Calculated properties

ordered Ga0.5Al0.5As (P3m1, no. 156), Sn at the Al position (Sn_Al) (site 3 of 3), 1/9 substitution
functional: r2SCAN
lattice constant a: 4.028 Å
lattice constant c: 19.86 Å
mean distance from the doped site to its 4 nearest neighbours: 2.670 Å
change in volume per atom: 1.933 %